DFT results

Formula; Space group; Case; Theory; Magnetic moment [μB/atom]
LiVPO5; Aem2, No. 39; -; HSE03; 0.12
Sr2CrTaO6; P4/mbm, No. 127; ferromagnetic; LAK; 0.30